gas-phase dissociative electron attachment e⁻ + SiH2(OMe)2 → SiH2(OMe) + OCH3⁻ by CCSD(T)//ωB97X-D3(BJ) (remark: not checked against measurements) → thermochemical threshold energy at 0 K 3.57 eV
Zn(Me-amd)(C2H5) adsorbed on Ni(111), Me-amd: N,N'-dimethylacetamidinate by RPBE//rev-vdW-DF2 (remark: the same calculation in rev-vdW-DF2 missed its lab check; some starts fell apart, so it may be short-lived) → adsorption energy (negative if bound) -0.12 eV, formation energy (against Zn(s), CH4(g), NH3(g) and H2(g)) 7.32 eV
B2 AuCd [Pm-3m], r2SCAN structure by HSE06 + Boltzmann transport with a constant mean free path (remark: the same calculation in r2SCAN missed its lab check; the lattice has imaginary phonons at 295 K in one or more functionals; the mean Hall coefficient's sign depends on the scattering that is assumed) → apparent carrier density from the size of the mean Hall coefficient at 295 K 13.1 ×10²² cm⁻³, Hall mobility at 295 K per nm of mean free path 0.510 cm²/(V s)
F adsorbed on clean Cu(111), coverage 13.7 nm⁻², reaction F(g) → F(surface), 0.66 nm^2 surface supercell by RPBE//r²SCAN+rVV10 (remark: r2SCAN+rVV10 missed its lab check; a rebuilt layer, which a real surface needn't reach) → mean reaction energy (from zero up to this coverage) -3.26 eV
amorphous form of Ga2O3, O atom (bonded to 4 Ga; 3.82 Å from the defect) at an O vacancy (charge 0; the missing O was bonded to 2 Ga; nearest metals Ga at 1.3 Å, Ga at 1.6 Å, Ga at 3.0 Å, Ga at 3.5 Å and Ga at 3.7 Å) by DFT (r2SCAN) (remark: such values missed their lab check; a learned potential made the glass; includes a lasting rearrangement of the glass) → quadrupole coupling C_Q of ¹⁷O -3.38 MHz, field-gradient asymmetry η 0.17
Cl_i in a-In-Ga-O (In:Ga = 1:1), site mean, EF set to the CBM, μ = ½E(Cl2) by DFT (r2SCAN) (remark: a learned potential made the glass; not checked against measurements) → formation energy (charge -1) -0.50 eV
amorphous form of InGaZnO4, Zn atom (neighbours O at 1.89 and 1.99 Å; H at 1.57 Å; nearest metal Zn at 2.94 Å; 1.57 Å from the defect) at an O vacancy holding one H (charge +1; as H on metal; the missing O was bonded to 1 Ga and 2 Zn; nearest metals Zn at 1.8 Å, Zn at 2.6 Å, Ga at 3.5 Å, Zn at 3.6 Å and Zn at 3.6 Å) by HSE06 ΔSCF on r²SCAN geometries (remark: not checked against measurements; a learned potential made the glass; includes a lasting rearrangement of the glass; without the cell's charged background, about 0.2 eV higher per unit of positive charge) → core-level Zn 2p binding-energy shift (relative to its element's mean in the defect-free film) 1.13 eV
SiF(ads) on W(110), cell cross-section 1.14 nm^2 by rev-vdW-DF2 → mean formation energy per adsorbate (0.9 per nm², against HF(g), SiH4(g) and H2(g)) -2.79 eV, mean formation energy per adsorbate (2.6 per nm², against HF(g), SiH4(g) and H2(g)) -2.84 eV, mean formation energy per adsorbate (5.3 per nm², against HF(g), SiH4(g) and H2(g)) -2.80 eV, mean formation energy per adsorbate (7.9 per nm², against HF(g), SiH4(g) and H2(g)) -2.72 eV, mean formation energy per adsorbate (8.8 per nm², against HF(g), SiH4(g) and H2(g)) -2.66 eV, mean formation energy per adsorbate (10.5 per nm², against HF(g), SiH4(g) and H2(g)) -2.56 eV